With rMS-RPBEl, we obtain for monoclinic MgSiPAs in #9 an electron band mass of 0.36 m₀.
With SevenNet-0 (machine-learned potential), we obtain for Pb4SiGe3 in P3m1 (remark: without LO-TO splitting) a highest phonon wavenumber at q = 0 (without LO–TO splitting) of 287 cm^-1.
Calculations on Lu6In3PN2 in C2/m with r2SCAN yield a calculated band gap of 0.00 eV.
With rVV10, we obtain for monoclinic FeHCl6 in #12 (under 2 GPa pressure) a calculated band gap of 0.00 eV.
With MS2, we obtain for trigonal Ga7InSe6S2 in #156 (under 1 GPa pressure) a calculated band gap of 1.31 eV.
Calculations on EuGe2-type BaSi2 (biaxial ε_∥ = -2.25%, (11-20) plane) with PBEsol+SOC yield an electronic DOS in a window of about ±0.2 eV centered on the Fermi energy of 0.359 states/eV per atom and an average Fermi velocity of 5.636 10⁵ m/s.
Calculations on trigonal PbLi2F6 in #162 with PBEsol yield an atomic volume of 11.4 Å^3/atom.
Calculations on trigonal SnHf2Ba3O9 in #164 with LDA+U (remark: doubtful) yield a directionally averaged hole effective mass (harmonic mean) of 1.167 m₀.